Computed values

formula; symmetry; system; functional; remark; result; observed
beta-silicon nitride; -; at a pressure of 10 GPa; r²SCAN; -; electron effective mass 0.49 m_e; Si3N4 (amorphous): electron mass = 0.5 m_e (film, approximate value)
trigonal SnSSe; P-3m1, No. 164; +0.5% (0001) biaxial strain; PBE+D3(BJ); without LO-TO splitting; highest zone-center phonon 317 cm-1; -
rhombohedral ordered AlAs0.8Sb0.2; R3m, No. 160; -; PET-OMat-S (machine-learned potential); -; volume 24.8 Å³/atom; -
tetragonal NiZnSn4; I4/mcm, No. 140; -; PBE; -; volume 22.0 Å³/atom; -
trigonal In8NAs4Sb3; P3m1, No. 156; -; BLYP; -; density of states within about 0.4 eV of the Fermi level 0.107 states/eV per atom; -
tetragonal PbMgO2; P4/nmm, No. 129; -; PBE; -; "hole mass (harmonic mean over directions) 0.780 m_e; shear modulus (Hill average) 23.57 GPa; Young's modulus (Hill average) 58.55 GPa; elastic constant C11 177.3 GPa; elastic constant C12 3.64 GPa"; -
hexagonal ordered Si0.5Ge0.5; P6_3/mmc, No. 194; +2.4% strain along [11-20], no Poisson relaxation; GFN1-xTB (tight binding); -; lowest optical phonon at the zone centre (negative if imaginary) 51.09 cm⁻¹; -
rhombohedral WTi3C4; R-3m, No. 166; -; PBEsol; -; density of states within about 0.2 eV of the Fermi level 0.272 states/eV per atom; -
monoclinic ordered Cd0.6Zn0.4S0.6Se0.4; Cm, No. 8; -; PET-OMAD-S (machine-learned potential); -; lowest optical phonon at the zone centre (negative if imaginary) 41.85 cm⁻¹; -
2H-gallium arsenide; -; -1.5% (0001) biaxial strain; HSE06; -; calculated band gap 1.13 eV; unstrained GaAs (phase not stated): band gap = 1.4 eV (direct, absorption edge)
monoclinic ZrSn3S6Te2; Cm, No. 8; +1.2% (001) biaxial strain; PBE; -; "lattice constant a 13.33 Å; lattice constant b 8.225 Å; lattice constant c 7.292 Å; density 4.420 g/cm³; mean distance to the nearest neighbour 2.639 Å; shortest distance from Zr to its first shell of neighbours 2.523 Å"; -
trigonal In3GaAl2P6; P3m1, No. 156; -; GFN1-xTB (tight binding); -; volume 24.0 Å³/atom; -